Computed values

HSE06+D3(BJ) predicts that AgCN (silver(I) cyanide) (space group P6mm) has a calculated minimum direct energy gap of 3.442 eV and a directional harmonic mean hole mass ⟨1/m_h*⟩⁻¹ of 1.163 m_0.

PET-MAD-S 1.6 (machine-learned potential) gives LuPdSi (space group P63/mmc) a C44 of 56.80 GPa, a ν_H of 0.299, a longitudinal wave velocity of the polycrystalline aggregate of 4.163 km s⁻¹, a S-wave velocity of the polycrystalline material of 2.229 km s⁻¹ and an elastic-constant Debye temperature T_D of 282.5 K.

r2SCAN+D3(BJ)-ATM predicts that MgAgCl3 (space group R-3) (biaxially strained by +1.5% in the (0001) plane) (remark: without LO-TO splitting) has a highest-frequency Γ mode without LO–TO splitting of 286 cm⁻¹.

GLLB-SC gives Mg2STe (space group P3m1) a calculated electronic band gap of 3.47 eV.

MS-PBEl predicts that In3BP3As (space group Cm) has a directional harmonic mean hole mass ⟨1/m_h*⟩⁻¹ of 0.129 m_0.

DFT-r2SCAN gives LiTaN2 (space group I-42d) (remark: without LO-TO splitting) a highest-frequency Γ mode without LO–TO splitting of 933 cm⁻¹.

DFT-PBEsol predicts that V2MoCu (space group P4/mmm) has a C13 of 188.3 GPa, a C33 of 283.8 GPa, a C44 of 119.2 GPa, a ν_H of 0.328, a longitudinal wave velocity of the polycrystalline aggregate of 6.274 km s⁻¹ and a S-wave velocity of the polycrystalline material of 3.175 km s⁻¹.

WC gives Au5Al3 (space group P4/mmm) a calculated electronic band gap of 0.00 eV.

PET-OMAD-S (machine-learned potential) gives Sc4PbGe3 (space group Cm) a mean atomic volume of 20.1 Å³/atom.

DFT (LDA) gives Cu3Au-type TiPt3 (remark: doubtful) a density of states N(E) averaged over approximately E_F ± 0.2 eV of 0.516 states/eV per atom.

DFT-PBEsol predicts that LiLuTe2 (space group P-3m1) has a mean atomic volume of 26.3 Å³/atom.

DFT (LDA) gives Ga2Al2AsSb3 (space group Cm) a mean atomic volume of 26.6 Å³/atom.

DFT-PBEsol gives SiSn (space group P3m1) (+2.4% biaxial strain in the (10-10) plane) a unit-cell edge length c of 10.79 Å, a mass per unit volume of 4.417 g/cm^3, a mean nearest-neighbor separation of 2.571 Å, a d_min(Si–first shell) of 2.501 Å, a longest Si–X distance (X = first-shell neighbor) of 2.654 Å and a strain along the (10-10) plane normal of -1.804 %.

DFT-r2SCAN predicts that double perovskite strontium aluminum niobate (uniaxial strain ∥ [110]: -0.8%) has a mean atomic volume of 11.8 Å³/atom.

WC gives Co2LiSn (space group Fm-3m) (constrained to the Co2FeSn lattice) a density of states N(E) averaged over approximately E_F ± 0.2 eV of 0.858 states/eV per atom, a mean Fermi velocity ⟨v_F⟩ of 2.896 10⁵ m/s and a maximum spin magnetic moment on a single atom of 0.000 μ_B.

AM05 predicts that Ba2Sr2Zn (space group P4/mmm) has a mean atomic volume of 46.2 Å³/atom.